{"formula": "baddeleyite-type hafnium oxide", "case": "H_i-Nb_Hf pair, charge +1, spin 1/2, about C1 symmetry, nucleus: Hf with 7 O at 2.04 to 2.24 Å, 3.52 Å from the atom with the most spin", "xc": "r2SCAN on HSE06 geometries", "net unpaired spin inside the atomic Voronoi polyhedron [electrons]": 0.004}
{"formula": "4H-SiC", "sg": "P63mc", "case": "Ir on Si's site, 4H polytype, charge -1, spin 1, on the hexagonal site of Si, about Cs symmetry, nucleus: Si with 4 C at 1.85 to 1.90 Å, 3.11 Å from the atom with the most spin, mean of 2 alike", "xc": "DD-PBE0 on HSE06 geometries", "remark": "the ground state is unsure", "net unpaired spin inside the atomic Voronoi polyhedron [electrons]": 0.042}
{"formula": "Si (silicon)", "case": "interstitial vanadium atom neighboring substitutional Au, charge +1, spin 1/2, about C2v symmetry, nucleus: Si with 3 Si at 2.33 to 2.36 Å and 1 Au at 2.40 Å, 4.65 Å from the atom with the most spin, mean of 2 alike", "xc": "HSE", "remark": "the ground state is unsure; may be spin-contaminated", "net unpaired spin inside the atomic Voronoi polyhedron [electrons]": -0.191, "atomic s spin population ρ_s (PAW sphere) [electrons]": -0.011, "N_p↑ − N_p↓ in the atom's PAW sphere [electrons]": -0.070, "integrated d spin density inside the atomic PAW sphere [electrons]": -0.004}
{"formula": "ordered Hf0.5Zr0.5O2", "sg": "No. 7", "case": "W_Hf-Al_Zr pair, polar orthorhombic phase, Hf and Zr in alternate (001) planes, charge -3, spin 1, about C1 symmetry, nucleus: Zr with 7 O at 2.06 to 2.45 Å and 1 W at 2.77 Å, 2.77 Å from the atom with the most spin", "xc": "PBEsol on HSE06 geometries", "net unpaired spin inside the atomic Voronoi polyhedron [electrons]": -0.022}